DFT results

Within r2SCAN, against HSE06's band edges, an In dopant on a Zr site in monoclinic Zr2ON2 [C2/m] is found to have an acceptor ionization energy ΔEA from the valence band edge of 0.25 eV and a min(ET − EV, EC − ET) for the deepest defect level of 0.25 eV.

Within r2SCAN, against HSE06's band edges, a Sb dopant on a Se site in cubic CdZn3Se4 [P-43m] is found to have an acceptor ionization energy ΔEA from the valence band edge of 1.10 eV and a min(ET − EV, EC − ET) for the deepest defect level of 1.00 eV.